{"formula": "O2 as a molecular interstitial in an amorphous Ga2O3 matrix", "case": "site by a void, relaxed structure for q = 0: triplet O2, zero metal coordination on each O", "xc": "HSE06", "remark": "a learned potential made the glass; not checked against measurements, and a related check on crystals missed; one site in one model", "Ec − ε(0/-2) [eV]": 1.04, "Ec − ε(0/-1) [eV]": 1.05, "Ec − ε(-1/-2) [eV]": 1.04}
{"formula": "fluorine incorporated in place of oxygen in an amorphous In-Ga-O network (In-to-Ga ratio of 2 to 1)", "case": "O site, originally CN = 3 with r(O–Ga) = 1.86, 1.94 Å and r(O–In) = 2.26 Å", "xc": "HISS", "remark": "a learned potential made the glass; not checked against measurements; one site in one model; includes a lasting rearrangement of the glass", "Ec − ε(+1/-1) [eV]": -0.95}
{"formula": "fluorine incorporated in place of oxygen in an amorphous Ga-Zn-O network (Ga-to-Zn ratio of 1 to 2)", "case": "O site, originally CN = 3 with r(O–Ga) = 1.83, 1.85 Å and r(O–Zn) = 1.99 Å", "xc": "DD-PBE0", "remark": "a learned potential made the glass; not checked against measurements; one site in one model", "Ec − ε(+1/-1) [eV]": 0.01}
{"formula": "O2 molecule at an interstitial site in amorphous InGaZnO with an In:Ga:Zn ratio of 2:3:1", "case": "at the edge of a void, settling at charge 0 as a triplet O2 molecule attached by a 2.53 Å O–In bond, the remaining O having zero metal coordination", "xc": "DD-PBE0", "remark": "a learned potential made the glass; not checked against measurements, and a related check on crystals missed; one site in one model", "Ec − ε(0/-2) [eV]": 1.21, "Ec − ε(0/-1) [eV]": 1.38, "Ec − ε(-1/-2) [eV]": 1.03}
{"formula": "H at an interstitial site in amorphous In-Ga-Zn oxide (In:Ga:Zn = 1:1:2 at. ratio)", "case": "model 5 (162 atoms/cell)", "xc": "r²SCAN", "remark": "a learned potential made the glass; not checked against measurements; the RPA puts such levels lower in energy", "thermodynamic transition level (+1/-1) below EC (most favorable site per charge state, only hydride configurations at q = -1) [eV]": -1.10}
{"formula": "hydrogen interstitial defect in a-In-Zn-O, In/Zn = 2/1", "case": "mean value over samples", "xc": "HSE06", "remark": "a learned potential made the glass; not checked against measurements; the RPA puts such levels lower in energy", "thermodynamic transition level (+1/-1) below EC (most favorable site per charge state, only hydride configurations at q = -1) [eV]": -1.28}
{"formula": "O2 molecule at an interstitial site in amorphous InGaZnO with an In:Ga:Zn ratio of 2:1:1", "case": "at a site beside a void where it rests at charge 0 as a triplet O2 molecule, with O bonded to In at 2.61 Å, and O bonded to Zn at 2.30 Å", "xc": "HISS", "remark": "a learned potential made the glass; not checked against measurements, and a related check on crystals missed; one site in one model; includes a lasting rearrangement of the glass", "Ec − ε(0/-2) [eV]": 1.26, "Ec − ε(0/-1) [eV]": 1.48, "Ec − ε(-1/-2) [eV]": 1.03}
{"formula": "hydrogen interstitial defect in a-Ga-Zn-O, Ga/Zn = 5/1", "case": "model 1 (174 atoms/cell)", "xc": "HSE06 (relaxed in HSE06)", "remark": "a learned potential made the glass; not checked against measurements; the RPA puts such levels lower in energy", "thermodynamic transition level (+1/-1) below EC (most favorable site per charge state, only hydride configurations at q = -1) [eV]": -0.42, "energy of the conduction band minimum relative to the (+1/-1) transition level, between each charge state's most favourable site [eV]": -0.34}